Calculated properties

HSE06+SOC run on 1T-zirconium ditelluride (space group #164), holes finished: S (900 K, doping 1e+18 cm⁻³) = -35 μV/K, S (900 K, doping 1e+19 cm⁻³) = -35 μV/K, S (900 K, doping 1e+20 cm⁻³) = -30 μV/K, S (900 K, doping 1e+21 cm⁻³) = 28 μV/K
HSE06 run on brannerite (UTi2O6) finished: high-frequency relative permittivity = 4.93, index of refraction = 2.22, double refraction = 0.087, below-gap reflectance = 0.144, electronic part of the polarisability (αel) = 15.3 Å³ per formula unit